First-principles data

| Formula | Symmetry | Functional | Directionally averaged hole effective mass (harmonic mean) [mₑ] |
|---|---|---|---|
| Ga2Al2As3Sb | Fmm2 | HLE16 | 0.174 |